Computed values

orthorhombic Sc3In5 (Cmmm) by r2SCAN+SOC → formation energy per atom -0.5 eV per atom
tetragonal Cu2HgTiS4 (I-42m) by PBEsol → formation energy per atom -0.6 eV per atom